Simulation summary

When a neutral Cl-site vacancy (V_Cl) in TlCdCrCl6 in P312 (periodic cell with 27 atoms) is calculated with r2SCAN meta-GGA, the net spin moment of the cell is 10 μB and the largest spin moment on one atom is 3.548 μB.
When a substitutional Cr impurity at the P site (Cr_P) in Ag3PSe4 in Pmn2_1 (substituted fraction x = 1/4) is calculated with r2SCAN+rVV10, the net spin moment of the cell is 1.001 μB and the largest spin moment on one atom is 2.024 μB.
We ran r2SCAN+rVV10 on a substitutional Zn impurity at the Cu site (Zn_Cu) in Ag3CuF8 in R-3m (substituted fraction x = 1/4) and found that its net spin moment of the cell is 3 μB and its largest spin moment on one atom is 1.077 μB.
We ran N12 on a neutral Sr-site vacancy (V_Sr) in SrHOI in C2/m (periodic cell with 32 atoms) (remark: doubtful: the moment doesn't fit the electron count, so bands are partly filled on this k-mesh) and found that its net spin moment of the cell is 1.329 μB and its largest spin moment on one atom is 0.392 μB.
We ran GGA-PBEsol on a substitutional Fe impurity at the Ni site (Fe_Ni) in Pt5NiP in P4/mmm (substituted fraction x = 1/4) (remark: doubtful: the cells may be in different spin or electronic states, so their differences needn't come from the stated change) and found that its net spin moment of the cell is 5.603 μB.
When As substituting for Se in Sr5Se4Te in I4/m (1 in 16) is calculated with r2SCAN meta-GGA, the net spin moment of the cell is 1 μB and the largest spin moment on one atom is 0.600 μB.
We ran GGA-PBEsol on a substitutional Br impurity at the O site (Br_O) (site 3 of 3) in thortveitite-type scandium disilicate (substituted fraction x = 1/21) and found that its net spin moment of the cell is 0.976 μB and its largest spin moment on one atom is 0.190 μB.
We ran TASK on a neutral H interstitial in K2MgCl2I2 in I4/mmm (35-atom cell) and found that its net spin moment of the cell is 1 μB.
We ran r2SCAN+rVV10 on neutral O at an interstitial site (O_i) in CsFeGaF6 in P312 (periodic cell with 27 atoms) and found that its net spin moment of the cell is 14 μB and its largest spin moment on one atom is 3.902 μB.
We ran DFT-LDA on neutral He at an interstitial site (He_i) in KAgRuCl6 in P312 (periodic cell with 27 atoms) and found that its net spin moment of the cell is 6 μB and its largest spin moment on one atom is 1.199 μB.
When a substitutional Pt impurity at the Nb site (Pt_Nb) in Ba3SrNb2O9 in P-3m1 (substituted fraction x = 1/4) is calculated with SCAN+rVV10, the net spin moment of the cell is 1 μB and the largest spin moment on one atom is 0.410 μB.
We ran GGA-PBEsol on neutral F at an interstitial site (F_i) in VNb4O12 in P1 (periodic cell with 34 atoms) and found that its net spin moment of the cell is 1 μB and its largest spin moment on one atom is 0.655 μB.
We ran MVS on a substitutional Cl impurity at the O site (Cl_O) (2-fold site) in SrV3O7 in Pmmn (7.14% Cl substitution) and found that its net spin moment of the cell is 7.004 μB and its largest spin moment on one atom is 1.787 μB.
We ran BEEF-vdW on a substitutional Bi impurity at the Te site (Bi_Te) (next to 1 La, 3 Na and 2 Sb) in Na2LaSbTe4 in P2/m (substituted fraction x = 1/16) and found that its net spin moment of the cell is 0.987 μB and its largest spin moment on one atom is 0.272 μB.
When a substitutional Sr impurity at the Ba site (Sr_Ba) in BaV3O8 in P2_1/m (substituted fraction x = 1/4) is calculated with r2SCAN meta-GGA, the net spin moment of the cell is 4 μB and the largest spin moment on one atom is 0.710 μB.
We ran GGA-PBEsol on Zn25Fe2Se27 in I-4m2 (middle dopant–dopant configuration) and found that its net spin moment of the cell is 8 μB and its largest spin moment on one atom is 3.187 μB.
We ran r2SCAN+rVV10 on a substitutional As impurity at the Ge site (As_Ge) in Zr3GeO8 in I-42m (substituted fraction x = 1/4) and found that its net spin moment of the cell is 1 μB and its largest spin moment on one atom is 0.174 μB.
We ran PBEsol+SOC on a neutral Al-site vacancy (V_Al) (site 1 of 3) in InGa4Al3N8 in P3m1 (periodic cell with 48 atoms) (remark: doubtful: the moment doesn't fit the electron count, so bands are partly filled on this k-mesh) and found that its net spin moment of the cell is 2.891 μB, its largest spin moment on one atom is 0.441 μB and its largest orbital moment on one atom, in size is 0.002 μB.
When a substitutional Nb impurity at the Ge site (Nb_Ge) in Tl2GeS3 in P-1 (substituted fraction x = 1/6) is calculated with vdW-DF, the net spin moment of the cell is 1 μB and the largest spin moment on one atom is 0.654 μB.
We ran PBEsol+U on a substitutional Ti impurity at the Y site (Ti_Y) in YLuO3 in R-3 (substituted fraction x = 1/6) and found that its net spin moment of the cell is 1 μB and its largest spin moment on one atom is 0.887 μB.
We ran r2SCAN+rVV10 on a substitutional Mn impurity at the Mg site (Mn_Mg) in zinc blende magnesium selenide (substituted fraction x = 1/27) and found that its net spin moment of the cell is 5 μB and its largest spin moment on one atom is 4.454 μB.
We ran r2SCAN+D4 on a substitutional Cl impurity at the S site (Cl_S) in Cu2Al2STe3 in C2 (substituted fraction x = 1/4) (remark: doubtful: the moment doesn't fit the electron count, so bands are partly filled on this k-mesh) and found that its net spin moment of the cell is 0.780 μB and its largest spin moment on one atom is 0.112 μB.
When a neutral Sb vacancy (9-fold site) in Cs3KAg2Sb2 in Pm (32-atom cell) is calculated with r2SCAN+D3(BJ)-ATM, the net spin moment of the cell is 1 μB and the largest spin moment on one atom is 0.061 μB.
When a neutral Cd-site vacancy (V_Cd) in CaCdPH in P6_3mc (periodic cell with 32 atoms) is calculated with DSH (remark: doubtful: the moment doesn't fit the electron count, so bands are partly filled on this k-mesh), the net spin moment of the cell is 0.999 μB and the largest spin moment on one atom is 0.188 μB.
When a neutral O-site vacancy (V_O) in strontium titanium oxide in R-3c (periodic cell with 40 atoms) is calculated with B3LYP (remark: doubtful), the net spin moment of the cell is 2 μB.
We ran DFT-LDA on a substitutional Zn impurity at the Ga site (Zn_Ga) (6-fold site) in Ca2Ga2O5 in Ima2 (substituted fraction x = 1/8) (remark: doubtful) and found that its net spin moment of the cell is 0.195 μB and its largest spin moment on one atom is 0.032 μB.
We ran GGA-PBEsol on a substitutional La impurity at the Ba site (La_Ba) (10-fold site) in barium trisulfide in P2_12_12 (substituted fraction x = 1/8) (remark: doubtful: the moment doesn't fit the electron count, so bands are partly filled on this k-mesh) and found that its net spin moment of the cell is 0.849 μB and its largest spin moment on one atom is 0.055 μB.
When a substitutional O impurity at the F site (O_F) (next to 8 F, 1 La, 1 Na and 2 Sr) in NaSrLaF6 in P3 (8.33% O substitution) is calculated with r2SCAN meta-GGA, the net spin moment of the cell is 1 μB and the largest spin moment on one atom is 0.906 μB.
When a substitutional Al impurity at the Sn site (Al_Sn) in Hf2SnS3Se3 in P3m1 (substituted fraction x = 1/4) is calculated with GGA-PBEsol (remark: doubtful), the net spin moment of the cell is 0.000 μB and the largest spin moment on one atom is 0.000 μB.
When Ba substituting for Cs in Cs2KMoF6 in Fm-3m (1 in 6) is calculated with r2SCAN+D3(BJ)-ATM, the net spin moment of the cell is 8 μB and the largest spin moment on one atom is 1.949 μB.
When a substitutional Te impurity at the I site (Te_I) (3-fold site) in SrIn2I4 in C2/m (substituted fraction x = 1/20) is calculated with rVV10, the net spin moment of the cell is 1 μB and the largest spin moment on one atom is 0.281 μB.
When a neutral Cl-site vacancy (V_Cl) (site 1 of 2) in K2TlSbCl6 in R3 (periodic cell with 30 atoms) is calculated with r2SCAN+D3(BJ)-ATM, the net spin moment of the cell is 1 μB and the largest spin moment on one atom is 0.401 μB.